1. SiH3N(C(CH3)(NCH3))(CH3) fragment on Ni–Si-terminated NiSi (111): detailed balance with unit sticking on rev-vdW-DF2 (remark: this method missed its lab check on binding energies; some starts fell apart, so it may be short-lived) log10 of the desorption rate constant in s⁻¹ at 200 °C -3.3, log10 of the desorption rate constant in s⁻¹ at 300 °C 1.0, log10 of the desorption rate constant in s⁻¹ at 400 °C 4.0
2. SiCl3I on Si-terminated hexagonal MoSi2(10-11): detailed balance with unit sticking on r2SCAN+rVV10//rev-vdW-DF2 (remark: the same calculation in rev-vdW-DF2 missed its lab check on binding energies) log10 of the desorption rate constant in s⁻¹ at 200 °C 11.5, log10 of the desorption rate constant in s⁻¹ at 300 °C 12.3, log10 of the desorption rate constant in s⁻¹ at 400 °C 12.9